Task: estimate the transition-state theory on optB88-vdW//r2SCAN+rVV10 (no better than guessing on published processes) result for the initial uptake of bis(cyclopentadienyl)cobalt after the inhibitor acetylacetone (enol) (100 Pa; a full layer wherever it stays) on bare Co(0001) versus amorphous SiO2 with 4.1 OH per nm² (precursor at 10 Pa) (remark: r2SCAN+rVV10 missed its lab check on sticking probabilities; first steps on ideal surfaces, not a film's selectivity; one patch of a glass that a learned potential made; the slab has a lower form; this approach missed its lab check on selectivity; uptake on Co(0001) may be too high).
Answer: lg of the substrate-to-substrate uptake rate ratio, Co(0001) divided by SiO2, T = 150 °C -18.7, lg of the substrate-to-substrate uptake rate ratio, Co(0001) divided by SiO2, T = 250 °C -16.3 and lg of the substrate-to-substrate uptake rate ratio, Co(0001) divided by SiO2, T = 350 °C -14.7